Sn3Hf5N in P63/mcm, #193
functional: DFT (r2SCAN)
reflectivity for light of wavelength 450 nm: 47 %
reflectivity for light of wavelength 550 nm: 47 %
reflectivity for light of wavelength 633 nm: 48 %
reflectivity for light of wavelength 650 nm: 48 %